Simulation summary

Within DD-PBE0 on HSE06 geometries, the B<sub>Ga</sub>–In<sub>Ga</sub> pair in wurtzite gallium mononitride in P6<sub>3</sub>mc, #186 (charge +1, spin 1/2, about C1 symmetry, nucleus: Ga with 4 N at 1.93 to 1.95 Å, 1.93 Å from the atom with the most spin, the higher in isotropic coupling's size of 2 such) (remark: the isotropic part lacks core polarization) is found to have a ⁶⁹Ga isotropic hyperfine coupling of -94.9 MHz and a ⁶⁹Ga anisotropic hyperfine parameter b (A∥ = a + 2b) of -0.82 MHz. Within HSE06 hybrid DFT, the S<sub>O</sub>–Vac<sub>O</sub> pair in beta-gallium sesquioxide in C2/m, #12 (charge +1, spin 1/2, on the O site with 3 Ga at a mean 1.91 Å and the O site with 3 Ga at a mean 1.91 Å, about C1 symmetry, nucleus: Ga with 3 O at 1.85 to 1.89 Å, with the most spin) (remark: this charge is never the stable one; the isotropic part lacks core polarization) is found to have a ⁶⁹Ga isotropic hyperfine coupling of 2130 MHz and a ⁶⁹Ga anisotropic hyperfine parameter b (A∥ = a + 2b) of 63.4 MHz. Within PBEsol on HSE06 geometries, the Ta<sub>Ga</sub> defect in zincblende gallium monoarsenide in F-43m, #216 (charge +1, spin 1/2, about D2d symmetry, nucleus: Ga with 4 As at 2.45 to 2.50 Å, 4.04 Å from the atom with the most spin, mean of 4 alike) (remark: the isotropic part lacks core polarization) is found to have a ⁶⁹Ga isotropic hyperfine coupling of 3.17 MHz and a ⁶⁹Ga anisotropic hyperfine parameter b (A∥ = a + 2b) of -0.71 MHz. The Cu<sub>Ga</sub> defect in zincblende gallium monophosphide (charge 0, spin 1, about C3v symmetry, nucleus: Ga with 4 P at 2.36 to 2.38 Å, 3.81 Å from the atom with the most spin, mean of 6 alike) was studied in r2SCAN on HSE06 geometries (remark: sensitive to the k-mesh; the isotropic part lacks core polarization; in a test radical the isotropic part was over 25% off the all-electron value), where its ⁶⁹Ga isotropic hyperfine coupling equals -8.10 MHz and its ⁶⁹Ga anisotropic hyperfine parameter b (A∥ = a + 2b) equals 2.63 MHz.